DFT results

Calculations on an O atom (bonded to 2 In and 1 Ga; 3.02 Å from the defect) at interstitial H (charge +1; as a hydroxyl; nearest metals Ga at 2.6 Å, Zn at 2.7 Å, In at 2.7 Å, In at 3.0 Å and In at 3.0 Å) in amorphous InGaZnO4 quenched at 270 K/ps with r2SCAN meta-GGA (remark: not checked against measurements; a learned potential made the glass; includes a lasting rearrangement of the glass; without the cell's charged background, about 0.2 eV higher per unit of positive charge; with the core hole its sign may differ) yield an initial-state chemical shift of the O 1s binding energy from its mean in the defect-free film of 0.35 eV and an initial-state O 1s core-level binding energy shift relative to the same atom in the defect-free structure of -0.11 eV.
With r2SCAN meta-GGA, we obtain for an O atom (bonded to 3 Ga; 3.90 Å from the defect) at an O vacancy (charge +2; the missing O was bonded to 3 Ga; nearest metals Ga at 2.1 Å, Ga at 2.1 Å, Ga at 2.3 Å, Ga at 2.7 Å and Ga at 3.1 Å) in amorphous Ga2O3 (remark: not checked against measurements; a learned potential made the glass; without the cell's charged background, about 0.2 eV higher per unit of positive charge; with the core hole its sign may differ) an initial-state chemical shift of the O 1s binding energy from its mean in the defect-free film of 0.70 eV and an initial-state O 1s core-level binding energy shift relative to the same atom in the defect-free structure of 0.85 eV.